CoPtNi2Al4 (P4mm); PBEsol; volume: 12 Å³ per atom
TaW5Mo (Fmm2); HSE06; formation energy: 0.0 eV per atom